| Formula | Space group | System | Theory | Remark | Result |
|---|---|---|---|---|---|
| In₄Ga₂P₃Sb₃ | Cm | -0.8% biaxial strain in the (001) plane | MACE-MPA-0+D3(BJ) (machine-learned potential) | - | energy relative to the unstrained cell 0.846 meV/atom; mean in-plane stress, positive in tension -0.615 GPa |
| ordered MoSeTe₀.₂₅S₀.₇₅ | Cm | +3% uniaxial strain along [100] | PET-OMAD-S+D3(BJ) (machine-learned potential) | - | energy relative to the unstrained cell 3.588 meV/atom; uniaxial stress, positive in tension 1.895 GPa |
| Co₅Pd₂ | C2/m | +3% biaxial strain in the (100) plane | GGA-PBEsol | doubtful | energy relative to the unstrained cell 22.90 meV/atom |
| LaCd4 | I4/mmm | +1.8% shear strain between [100] and [001] | PET-OMAD-S (machine-learned potential) | - | energy relative to the unstrained cell 0.750 meV/atom; shear stress 0.514 GPa |